Task: estimate the HSE06 on r²SCAN geometries result for an O atom (bonded to 2 In and 1 Ga; to 2 In and 2 Ga without the defect; 3.46 Å from the defect) at interstitial H (charge -1; as a hydroxyl; nearest metals In at 2.4 Å, Ga at 2.5 Å, In at 2.5 Å, In at 2.7 Å and Ga at 3.0 Å) in non-crystalline In-Ga oxide of metal composition In:Ga = 1:1 (remark: such values missed their lab check; a learned potential made the glass; metals trap two of the electrons, and in HSE06 such forms are almost never as stable as charge +1; includes a lasting rearrangement of the glass).
Answer: quadrupole coupling C_Q of ¹⁷O 4.54 MHz

Q: What does r²SCAN give for a Ga atom (bonded to 4 O; 2.35 Å from the defect) at interstitial H (charge +1; as a hydroxyl; nearest metals Ga at 2.3 Å, Ga at 2.5 Å, Zn at 2.6 Å, In at 2.7 Å and Zn at 3.2 Å) in amorphous In-Ga-Zn oxide (In:Ga:Zn = 2:2:1) (remark: such values missed their lab check; a learned potential made the glass)?
A: The quadrupole coupling C_Q of ⁷¹Ga is 9.7 MHz and the field-gradient asymmetry η is 0.85.

Q: What does PBEsol + Landauer transport give for the hcp Ru (10-11)[1-210] symmetrical tilt grain boundary containing Ta (substitutional (Ru replaced), solute loading 1.52 atoms per nm²) (remark: the same calculation in r2SCAN missed its lab check on pure metals' clean boundaries; may not be converged)?
A: The specific resistance added to the clean boundary's is 0.072 fΩ m², the specific resistance is 0.356 fΩ m², the mean electron reflection probability is 36.5 % and the Landauer conductance per area is 1.027 ×10¹⁵ S/m².

Task: estimate the r²SCAN+rVV10 result for a single Al atom adsorbed on Cu(111).
Answer: distance to the nearest Cu atom (at the easiest hop's saddle) 2.34 Å, height above the clean surface's outermost atom (at the easiest hop's saddle) 1.86 Å, Bader charge (at the easiest hop's saddle) 0.86 e and magnitude of its Hirshfeld spin moment (at the easiest hop's saddle) 0.00 μB

Task: estimate the r²SCAN on r²SCAN+rVV10 geometries result for a surface N atom (bonded to 5 Ti, and to Si of the adsorbate; 0.1 Å above the adsorbate-free surface's top heavy atom) beside intact adsorbed SiH2Cl2 on bare TiN(100) surface (adsorbate coverage of 0.86 per nm²) (remark: at best metastable, as a reacted form is lower).
Answer: Bader charge of N (ground state) -2.06 e and Bader charge of N (with the core hole, counting its charge) -1.65 e

Task: estimate the r²SCAN-D4//PBE0-D3(BJ) result for the gas-phase reaction Sn(OMe)4 + NH3 → Sn(NH2)(OMe)3 + MeOH (remark: not checked against measurements).
Answer: reaction enthalpy at 298 K 18.5 kJ/mol

Q: What does transition-state theory on rev-vdW-DF2//r²SCAN+rVV10 give for MoOCl4 adsorbed on bare C54-TiSi2(001) (1.57 nm² cell) (remark: not checked against measurements; a lower, reacted state exists; the slab has a lower form)?
A: The Arrhenius activation energy of molecular desorption (250 °C) is 6.25 eV, the log10 of the rate constant of molecular desorption in s⁻¹ (150 °C) is -55.9, the log10 of the rate constant of molecular desorption in s⁻¹ (250 °C) is -41.6, the log10 of the rate constant of molecular desorption in s⁻¹ (350 °C) is -31.9 and the log10 of the rate constant of molecular desorption in s⁻¹ (450 °C) is -25.0.

Task: estimate the r²SCAN+rVV10 result for wurtzite-structure Al<sub>0.67</sub>Sc<sub>0.33</sub>N with 8.33% of its cation sites occupied by B (film orientation (0001), +1% biaxial strain, Al<sub>28</sub>Sc<sub>16</sub>B<sub>4</sub>N<sub>48</sub> simulation cell, one quasi-random structure).
Answer: volume per cation site 22.59 Å³, c/a ratio 1.481, mean internal parameter u 0.4081 and mean in-plane stress (positive if tensile) 2.8 GPa

Q: What does r²SCAN give for Al-for-W substitution in amorphous Ru<sub>46</sub>W<sub>28</sub>N<sub>26</sub> (average over sites) (remark: not checked against measurements; a learned potential made the glass; only 1 site gave a value; sites were chosen for an easy hop of the host's atom)?
A: The binding energy to a neighbouring W vacancy (positive if they attract) is 0.27 eV.

Task: estimate the r²SCAN result for polar o-ZrO<sub>2</sub> with 6.25% of the cations replaced by Er and 1.56% of the O sites left vacant as compensation ((111)-oriented film, ε = +2% (biaxial), one Zr<sub>30</sub>Er<sub>2</sub>O<sub>63</sub> special quasirandom structure, monodomain, x1 along the long cell axis, x3 along P referenced to fluorite) (remark: not checked against measurements).
Answer: elastic constant C11 255 GPa, elastic constant C22 354 GPa, elastic constant C33 359 GPa, elastic constant C23 108 GPa, elastic constant C13 67 GPa and elastic constant C12 89 GPa

Q: What does LAK on r²SCAN geometries give for an O atom (bonded to 4 In; 3.01 Å from the defect) at an O vacancy holding one H (charge +1; as H on metal; the missing O was bonded to 3 In and 1 Ga; nearest metals In at 2.1 Å, Ga at 2.2 Å, In at 2.3 Å, In at 2.7 Å and Zn at 3.0 Å) in non-crystalline In–Ga–Zn oxide with [In]:[Ga]:[Zn] = 4:1:1 (remark: such values missed their lab check; a learned potential made the glass)?
A: The quadrupole coupling C_Q of ¹⁷O is 2.83 MHz.

Task: estimate the r²SCAN+rVV10 result for the reaction Mo(CO)6 → Mo(CO)5* + CO* at a full inhibitor layer of acetic acid (bound by AcOH → C2H3O2* + ½ H2; 7.4 per nm²) on bare W(110) (1.48 nm² cell) (remark: not checked against measurements; a structure isn't fully relaxed; from a constrained structure, not a true saddle; the inhibitors move aside, over an unknown barrier).
Answer: transition-state energy (relative to the separated reactants) 5.52 eV, activation barrier (from the adsorbed state) 5.90 eV and shift of the transition-state energy by the inhibitor (inhibited less uninhibited surface, each at its best site) 11.12 eV

Task: estimate the r²SCAN result for a Re<sub>Hf</sub> center in monoclinic HfO<sub>2</sub> (M<sub>tot</sub> = 0 μ_B at q = -3, M<sub>tot</sub> = 1 μ_B at q = -4, metastable state at q = -3) (remark: one charge is never the lowest (negative U); a lower electronic state was found; the host also self-traps holes; such energies were too low in their lab check).
Answer: vertical emission energy if radiative (hole capture at charge -4) 2.55 eV and vertical photoionization energy (hole release from charge -3) 4.43 eV

Q: What does GGA-PBEsol give for monoclinic (P21/c) HfO2 with Cd on 9.38% of the cation sites and compensating vacancies on 4.69% of the O sites (stress-free, one quasi-random Hf29Cd3O61 cell) (remark: not checked against measurements)?
A: The shortest edge of the pseudocubic cell is 5.121 Å, the middle edge of the pseudocubic cell is 5.170 Å and the longest edge of the pseudocubic cell is 5.294 Å.

Q: What does r²SCAN give for F_O in amorphous In-Zn oxide (In:Zn = 1:2) (remark: a learned potential made the glass; not checked against measurements)?
A: The standard deviation over sites of the reaction energy of filling the O vacancy (from ½F2, charge +2 when empty and +1 when filled, Fermi level at the conduction band minimum) is 0.61 eV.

Task: estimate the ωB97M-V/SMD//B3LYP-D4 result for In–As bond scission in aqueous In(OH)<sub>2</sub>(H<sub>2</sub>O)-AsH<sub>2</sub>, a molecular model of InAs, by H2O with the aid of NH<sub>3</sub> (3 additional explicit water molecules, 1 M etchant, pathway in which the metal first binds the incoming group) (remark: this method missed its lab check; the change with temperature is unreliable; the metal has fewer neighbors than in many solids, so may react far more easily than its film; the metal may hold too few waters; ωB97M-V's barriers on metals are below measured ones).
Answer: Gibbs energy barrier at 80 °C (largest rise from the reactants or any minimum reached first) 110.8 kJ/mol and log10 of the Eyring rate per bond in s⁻¹ (80 °C, 1 mol/L of etchant) -3.5